compound & space group & case & functional & result & measured \\
\hline
CFe2GeLa & Cmcm & - & DFT (r2SCAN) & density 6.98 g/cm³; energy above competing phases 109 meV/atom; cohesive energy 5.22 eV/atom; states at Fermi level 0.31 per eV per atom & - \\
Fe9(OH)27·5H2O & P1 & - & r2SCAN+U+rVV10 & density 2.69 g/cm³; energy above competing phases 58 meV/atom & - \\
Bi4Te5 & P-3m1 & - & r2SCAN+rVV10 & density 7.97 g/cm³; energy above competing phases 97 meV/atom; cohesive energy 2.68 eV/atom; states at Fermi level 0.54 per eV per atom & - \\
Fe2Al2Si3 & P-1 & - & DFT (r2SCAN) & density 4.67 g/cm³; energy above competing phases 132 meV/atom; cohesive energy 4.48 eV/atom; states at Fermi level 0.32 per eV per atom & - \\
LiCaNdF6 & P3 & - & DFT (r2SCAN) & density 4.69 g/cm³; energy above competing phases 33 meV/atom & - \\
Ba2RuNbO6 & I41/amd & - & DFT (r2SCAN) & density 7.00 g/cm³; energy above competing phases 30 meV/atom; cohesive energy 6.06 eV/atom; states at Fermi level 0.17 per eV per atom & - \\
Co2NaSe2 & I4/mmm & - & DFT (r2SCAN) & density 5.21 g/cm³; energy above competing phases 67 meV/atom; cohesive energy 3.62 eV/atom; states at Fermi level 0.41 per eV per atom & - \\
YSc4N5 & C2/m & - & DFT (r2SCAN) & density 4.67 g/cm³; energy above competing phases 41 meV/atom; cohesive energy 6.51 eV/atom & - \\
AlMgO4V & Cmcm & - & DFT (r2SCAN) & density 3.75 g/cm³; energy above competing phases 148 meV/atom; cohesive energy 5.91 eV/atom & - \\
CeO6PaY & Cmmm & - & DFT (r2SCAN) & density 7.87 g/cm³; energy above competing phases 2 meV/atom; cohesive energy 7.42 eV/atom & - \\
TiTa2Co9 & P-3m1 & - & DFT (r2SCAN) & density 11.07 g/cm³; energy above competing phases 40 meV/atom; cohesive energy 5.36 eV/atom; states at Fermi level 0.70 per eV per atom & - \\
SrGe2O4 & P21/c & - & DFT (r2SCAN) & density 4.38 g/cm³; cohesive energy 5.14 eV/atom & - \\
Al5PSb4 & I-4 & - & r2SCAN+rVV10 & density 3.99 g/cm³; energy above competing phases 21 meV/atom; cohesive energy 3.66 eV/atom & - \\
Mg2O12Pd3Ti2 & P-1 & - & r2SCAN+U & density 5.17 g/cm³; energy above competing phases 50 meV/atom & - \\
BeC2 & P6/mmm & - & DFT (r2SCAN) & density 1.45 g/cm³; energy above competing phases 525 meV/atom; cohesive energy 5.96 eV/atom; states at Fermi level 0.13 per eV per atom & - \\
Ga8C & P21/c & - & DFT (r2SCAN) & density 5.57 g/cm³; energy above competing phases 51 meV/atom; cohesive energy 3.32 eV/atom; states at Fermi level 0.24 per eV per atom & - \\
In2N2W & P-3m1 & - & DFT (r2SCAN) & density 9.24 g/cm³; energy above competing phases 176 meV/atom; cohesive energy 4.59 eV/atom; states at Fermi level 0.54 per eV per atom & - \\
GeHfO6Zn2 & P21/c & - & DFT (r2SCAN) & density 6.43 g/cm³; energy above competing phases 103 meV/atom; cohesive energy 5.29 eV/atom & - \\
GePdS6Sb2 & C2/m & - & r2SCAN+rVV10 & density 4.34 g/cm³; energy above competing phases 31 meV/atom; cohesive energy 3.60 eV/atom & - \\
Cl6Cs2CuFe & I4/mmm & - & r2SCAN+U+rVV10 & density 3.95 g/cm³; energy above competing phases 32 meV/atom & - \\
GeS2 & Ibam & no spin & r2SCAN+rVV10 & density 2.94 g/cm³; cohesive energy 3.77 eV/atom & GeS2 (phase not stated): density 2.942 g/cm³, cohesive energy 3.63 eV per atom (heats of formation) \\
AlSnTaO6 & P2 & - & r2SCAN+rVV10 & density 7.35 g/cm³; energy above competing phases 34 meV/atom; cohesive energy 6.42 eV/atom & - \\
Sb2Se11W4 & P312 & - & optB86b-vdW & density 7.86 g/cm³; energy above competing phases 19 meV/atom & - \\
Cu2MnO6Ti & Ibca & - & r2SCAN+U & density 5.33 g/cm³; energy above competing phases 53 meV/atom & - \\